amorphous Si₂N₂O slab bearing NH₂ (1.7 nm⁻²), OH (3.4 nm⁻²) and NH (3.4 nm⁻²), reaction O-[C3H9Si]* + Ru(EtCp)2 → O-Ru(EtCp)* + [C3H9Si]EtCp (Ru(EtCp)2 = bis(ethylcyclopentadienyl)ruthenium) at a full inhibitor layer of (dimethylamino)trimethylsilane (bound by SiMe3(NMe2) + H* → SiC3H9* + C2H7N; 2.5 per nm²), surface cell area 1.18 nm² by rev-vdW-DF2//r2SCAN+rVV10 (remark: not checked against measurements; from a constrained structure, not a true saddle; its edge-sharing tetrahedra may be unusually reactive; one patch of a glass that a learned potential made; the slab has a lower form) => transition-state energy (relative to the separated reactants) 4.89 eV, activation barrier (from the adsorbed state) 5.48 eV
clean W(110), reaction C5H15N2Si* → CH3* + C4H12N2Si* at a full inhibitor layer of tris(dimethylamino)(methyl)silane (bound by SiMe(NMe2)3 → SiC5H15N2* + C2H6N*; 1.3 per nm²), surface cell area 1.48 nm² by optB88-vdW//r2SCAN+rVV10 (remark: r2SCAN+rVV10 missed its lab check on layers' densities and losses; a higher saddle may lie on the way) => activation barrier 1.16 eV
amorphous HfO2 with 6.7 OH per nm², reaction O-H* + HfCpCl3 → O-HfCl3* + CpH (HfCpCl3 = trichloro(cyclopentadienyl)hafnium) at a full inhibitor layer of acetylacetone (enol) (bound by Hacac + OH* → C5H7O2* + H2O; 3.3 per nm²), less one molecule per cell,, 1.19 nm² cell by optB88-vdW//r2SCAN+rVV10 (remark: not checked against measurements; one patch of a glass that a learned potential made) => transition-state energy (relative to the separated reactants) 0.71 eV, activation barrier (from the adsorbed state) 1.39 eV, shift of the transition-state energy by the inhibitor (inhibited less uninhibited surface, each at its best site) 1.88 eV, reaction energy (from the separated reactants to the adsorbed products) -0.06 eV, reaction energy (from the separated reactants to the separated products) -1.57 eV
a-SiO₂ (4.1 OH/nm²), reaction O-H* + Ru(EtCp)2 → O-Ru(EtCp)* + EtCpH (Ru(EtCp)2 = bis(ethylcyclopentadienyl)ruthenium) at a full inhibitor layer of benzoic acid (bound by PhCOOH + OH* → C7H5O2* + H2O; 3.4 per nm²), less one molecule per cell,, surface cell area 1.45 nm² by r2SCAN+rVV10 (remark: one patch of a glass that a learned potential made; the slab has a lower form) => Bader charge of the reacting O atom at the transition state -1.44 e, Bader charge of the reacting H atom at the transition state 0.43 e, Bader charge of the reacting Ru atom at the transition state 0.81 e, Bader charge of the reacting C atom at the transition state -0.18 e
β-Si3N4(0001) with 6.0 OH and 6.0 NH per nm², carrying the product of O-H* + Ru(dmpd)2 → O-Ru(dmpd)* + Hdmpd, H2 adsorbed, surface cell area 1.50 nm² by rev-vdW-DF2//r2SCAN+rVV10 (remark: not checked against measurements; the precursor's own reaction is doubtful; the slab has a lower form) => molecular adsorption energy (negative if bound) -0.20 eV
clean (110) surface of NiAl, reaction Ru(tmm)(CO)3 → Ru(CO)3* + tmm* (Ru(tmm)(CO)3 = tricarbonyl(trimethylenemethane)ruthenium), surface cell area 0.92 nm² by optB88-vdW//r2SCAN+rVV10 (remark: not checked against measurements) => reaction energy (from the separated reactants to the adsorbed products, with the surface annealed) -1.70 eV
Mo(110)-(2×1)-O (0.5 ML, threefold hollow sites), reaction MoO2Cl2 → MoO2Cl* + Cl* at a full inhibitor layer of (dimethylamino)trimethylsilane (bound by SiMe3(NMe2) → SiC3H9* + C2H6N*; 1.1 per nm²), less one molecule per cell,, in-plane cell area 1.82 nm², pressure of the gas 10 Pa by transition-state theory on r2SCAN+rVV10 (remark: not checked against measurements; an unconfirmed saddle; the product can fall back, so it assumes a further step that takes 1 s; with estimated vibrations) => log10 of the net rate per site in s⁻¹, ignoring competing reactions (250 °C) -1.6, log10 of the net rate per site in s⁻¹, ignoring competing reactions (400 °C) -1.4, log10 of the net rate per site in s⁻¹, ignoring competing reactions (550 °C) -1.3
clean Pt(111), (2,4-dimethylpentadienyl)(ethylcyclopentadienyl)ruthenium adsorbed, surface cell area 1.07 nm² by rev-vdW-DF2//r2SCAN+rVV10 (remark: this method missed its lab check on desorption; its electronic state is in doubt; the adsorbed molecule has a nearly broken bond) => molecular adsorption energy (negative if bound) -2.54 eV
a-Al₂O₃ (7.2 OH/nm²), reaction [C8H17O3P]H* + MoO2Cl2 → [C8H17O3P]MoO2Cl* + HCl at a full inhibitor layer of octylphosphonic acid (bound by OctPO3H2 → OctPO3H2*; 4.5 per nm²), surface cell area 1.11 nm² by HSE06-D3(BJ)//r2SCAN+rVV10 (remark: not checked against measurements; from a constrained structure, not a true saddle; one patch of a glass that a learned potential made; the constraint may raise the top; the products lie above the transition state; the reference layer relaxed to a lower form; the slab has a lower form) => transition-state energy (relative to the separated reactants) 0.79 eV
clean Cu(111), reaction RuO4 → RuO4* (between the inhibitors) at a full inhibitor layer of thiophene (bound by thiophene → C4H3S* + ½ H2; 4.7 per nm²), in-plane cell area 1.48 nm², pressure of the gas 10 Pa by transition-state theory on r2SCAN+rVV10 (remark: not checked against measurements; from a constrained structure, not a true saddle; the adsorbed precursor is ionized, so this holds only at about one per cell; the inhibitors move aside, over an unknown barrier; the top may be a constrained point on the way into the layer; with estimated vibrations) => Arrhenius activation energy of the reaction from the adsorbed state (250 °C) 0.34 eV, log10 of the prefactor of the reaction from the adsorbed state in s⁻¹ (250 °C) 11.9, log10 of the rate constant of the reaction from the adsorbed state in s⁻¹ (250 °C) 8.6
clean (100) surface of TiN, reaction [C4H10Si]H* + Ru(EtCp)2 → [C4H10Si]Ru(EtCp)* + EtCpH (Ru(EtCp)2 = bis(ethylcyclopentadienyl)ruthenium) at a full inhibitor layer of butylsilane (bound by SiH3(nBu) → SiC4H11* + ½ H2; 5.6 per nm²), less one molecule per cell,, in-plane cell area 1.78 nm², pressure of the gas 10 Pa by transition-state theory on optB88-vdW//r2SCAN+rVV10 (remark: not checked against measurements; from a constrained structure, not a true saddle; other bonds change too; with estimated vibrations) => Arrhenius activation energy of the reaction from the adsorbed state (250 °C) 5.61 eV, log10 of the rate constant of the reaction from the adsorbed state in s⁻¹ (250 °C) -40.5, log10 of the reaction probability per collision (250 °C) -51.8
W native oxide, modeled as a-WO₃ with 4.1 OH/nm², reaction C4H10O3P* + H2O → BuPO3H2 + OH* at a full inhibitor layer of butylphosphonic acid (bound by BuPO3H2 + OH* → PC4H10O3* + H2O; 1.4 per nm²), in-plane cell area 1.46 nm², pressure of the gas 10 Pa by transition-state theory on ωB97M-V//r2SCAN+rVV10 (remark: r2SCAN+rVV10 missed its lab check on layers' densities and losses; an approximate top, which may be no true saddle; an unconfirmed saddle; one patch of a glass that a learned potential made; with estimated vibrations) => log10 of the net rate per site in s⁻¹, ignoring competing reactions (150 °C) -15.7, log10 of the net rate per site in s⁻¹, ignoring competing reactions (250 °C) -12.1, log10 of the net rate per site in s⁻¹, ignoring competing reactions (350 °C) -9.6, log10 of the net rate per site in s⁻¹, ignoring competing reactions (450 °C) -7.8
Si(100)-(2×1) with H-Si-Si-H surface dimers (one H per dimer atom), reaction Hf(OiPr)4 → HfC12H28O4(H)* (in which the surface's Si-H bond parts, with what it took from the surface in brackets; Hf(OiPr)4 = tetraisopropoxohafnium), surface cell area 2.36 nm² by optB88-vdW//r2SCAN+rVV10 (remark: not checked against measurements; other bonds change too) => reaction energy (from the separated reactants to the adsorbed products) -0.68 eV
clean Ru(0001), reaction [C4H12O3Si]* + Ru(tmm)(CO)3 → [C4H12O3Si]Ru(tmm)(CO)2* + CO (Ru(tmm)(CO)3 = tricarbonyl(trimethylenemethane)ruthenium) at a full inhibitor layer of butyltrihydroxysilane (bound by Si(nBu)(OH)3 → SiC4H11O3* + ½ H2; 5.1 per nm²), in-plane cell area 1.57 nm², pressure of the gas 10 Pa by transition-state theory on optB88-vdW//r2SCAN+rVV10 (remark: not checked against measurements; from a constrained structure, not a true saddle; the final products' energy is unknown; with estimated vibrations) => log10 of the net rate per site in s⁻¹, ignoring competing reactions (150 °C) -51.7, log10 of the net rate per site in s⁻¹, ignoring competing reactions (250 °C) -42.0, log10 of the net rate per site in s⁻¹, ignoring competing reactions (350 °C) -35.5
wurtzite CoO(0001) with 5.7 bridging OH per nm² (a model of cobalt's native oxide), reaction Mo(cht)(CO)3 → C10H7MoO3* + H* (by C-H scission, and then H2O leaves to the gas, taking the surface's OH with it; Mo(cht)(CO)3 = tricarbonyl(cycloheptatriene)molybdenum), 1.40 nm² cell, gas at 10 Pa by transition-state theory on r2SCAN+rVV10 (remark: this method missed its lab check on sticking probabilities; a lower path may exist; an upper limit; includes a rearrangement of the surface; the adsorbed molecule has a nearly broken bond) => log10 of the net rate per site in s⁻¹, ignoring competing reactions (150 °C) -5.0, log10 of the net rate per site in s⁻¹, ignoring competing reactions (250 °C) -3.1, log10 of the net rate per site in s⁻¹, ignoring competing reactions (350 °C) -2.7, log10 of the net rate per site in s⁻¹, ignoring competing reactions (450 °C) -2.5
bare cubic TaN(100), distorted, reaction Ru(dmbd)(CO)3 → RuC9H10O3* (in which its C bonds to the surface's N; Ru(dmbd)(CO)3 = tricarbonyl(2,3-dimethylbutadiene)ruthenium), surface cell area 1.54 nm² by optB88-vdW//r2SCAN+rVV10 (remark: r2SCAN+rVV10 missed its lab check on barriers; a structure isn't fully relaxed; includes a rearrangement of the surface; its electronic state is in doubt; the adsorbed molecule has a nearly broken bond; the ideal slab's distortion is peculiar to this cell) => activation barrier (from the adsorbed state) 1.47 eV